When W4MoCr5 (space group P4/mmm) is calculated with r²SCAN, the G is 139 GPa, the Young's modulus E is 359 GPa, the Poisson's ratio σ is 0.29, the density is 13.3 g/cm^3, the incompressibility K is 283 GPa and the universal anisotropy index A^U is 0.25.
We ran HSE on Ag3VSe4 (space group Pmn21) and found that its calculated VBM–CBM gap is 1.03 eV.
We ran r²SCAN on BaAu6Ge2 (space group P4/mmm) and found that its number of electrons in occupied 5p states per Ba atom is 6.0, its band center ε_5p − EF of occupied Ba states is -13.55 eV, its number of electrons in occupied 5d states per Au atom is 9.7, its band center ε_5d − EF of occupied Au states is -4.47 eV, its number of electrons in occupied 4s states per Ge atom is 1.6 and its band center ε_4s − EF of occupied Ge states is -8.81 eV.
When Ba3YPd2O9 (space group P-3m1) is calculated with r²SCAN, the N_5d(EF) of Ba in states/(eV·Ba atom) is 0.086, the N_4d(EF) of Y in states/(eV·Y atom) is 0.039, the N_4d(EF) of Pd in states/(eV·Pd atom) is 1.17 and the N_2p(EF) of O in states/(eV·O atom) is 0.59.